DFT results

[PBEsol] MoSi2-type Au2Al (space group I4/mmm), +0.5% biaxial strain in the (001) plane: volume = 16.2 Å³/atom
[PET-OMat-S (machine-learned potential)] TiCoPtAl (space group I-4m2): lowest optical phonon at the zone centre (negative if imaginary) = 109.1 cm⁻¹
[AM05] monoclinic NaHTe (space group P21/m): calculated smallest direct gap = 2.210 eV
[HISS] tetragonal ScNb2Mg (space group P4/mmm): mean Fermi velocity = 3.801 10⁵ m/s